## pristine iridium (111) substrate, C atom (bonded to H and 2 C, and to 2 Ir of the surface; C-C 1.47 to 1.51 Å, C-surface Ir 2.21 to 2.54 Å) of intact adsorbed CoCp2, coverage 0.98 per nm²
PBEsol ΔSCF on r²SCAN+rVV10 geometries results
remark: its lab check passed, but had no case like this; partly dissociated, with a bond stretched by over 18%
C 1s binding energy (referenced to the Fermi level, calibrated to one measured line): 284.40 eV